DFT results

## trigonal CaScCu2Ge2 (space group P-3m1)
r2SCAN results
calculated band gap: 0.00 eV

## triclinic CaSbO4 (110) surface (space group P-1), d_slab = 11.4 Å
vdW-DF-cx results
E_vac − E_CBM: 3.69 eV

## TaNiSi (space group R-3m), Zn substituting for Si, 1 in 8
HSE06 results
near-Fermi-level density of states (DOS, window half-width ≈ 0.4 eV): 0.405 states/eV per atom

## tetragonal V8Au (110) surface (space group I4/mmm), d_slab = 6.3 Å
r2SCAN results
near-Fermi-level density of states (DOS, window half-width ≈ 0.2 eV): 1.539 states/eV per atom

## Mg3Zn8Ga (space group Cm), neutral Mg vacancy (next to 4 Mg and 12 Zn), 36-atom cell
r2SCAN results
near-Fermi-level density of states (DOS, window half-width ≈ 0.4 eV): 0.276 states/eV per atom

## trigonal Pt4Cu3Al3 (11-20) surface (space group P3m1), d_slab = 8.3 Å
HSEsol results
electron work function: 4.65 eV

## tetragonal Ta4NiAl (space group P4/mcc), Sn on the Al site (SnAl), on 1 of 4 sublattice sites
r2SCAN results
near-Fermi-level density of states (DOS, window half-width ≈ 0.4 eV): 0.668 states/eV per atom

## MnFe6Ni7 (space group P4/mmm), Au substituting for Ni (site 2 of 4), 14.3% Au
r2SCAN results
remark: doubtful
cell spin magnetic moment: 24.99 μB

## rhombohedral Cd4SnS3Te2 (11-20) surface (space group R3m), d_slab = 8.3 Å
BEEF-vdW results
calculated minimum direct energy gap: 1.431 eV

## V2Cr3 (space group I4/mmm)
rev-vdW-DF2 results
near-Fermi-level density of states (DOS, window half-width ≈ 0.4 eV): 0.775 states/eV per atom

## orthorhombic Co5GaC2 (space group Immm)
PBEsol results
remark: not the ground state
incompressibility: 257 GPa

## orthorhombic ordered Si0.125Ge0.875 (space group Amm2)
GFN1-xTB (tight binding) results
frequency of the highest optical mode at Γ in the computed cell: 323.2 cm-1
ΔH_mix from the I4/mmm end members Si and Ge: -20.85 meV per atom

## hexagonal La2GaAl2Ge (11-20) surface (space group P-6m2), d_slab = 8.6 Å
HSE06 results
near-Fermi-level density of states (DOS, window half-width ≈ 0.2 eV): 0.557 states/eV per atom

## tetragonal FeCo5Pt6 (space group P4/mmm)
PBEsol+DMFT results
largest long-lived d-shell local moment in the paramagnetic state: 2.546 μB
largest instantaneous d-shell moment m_inst: 2.802 μB

## AgSn4Sb5 (space group I4/mmm)
SOGGA results
calculated band gap: 0.00 eV

## rhombohedral Ti5C4N (space group R-3m), P on the C site (PC) (site 2 of 2), on 1 of 16 sublattice sites
HSE06 results
near-Fermi-level density of states (DOS, window half-width ≈ 0.4 eV): 0.189 states/eV per atom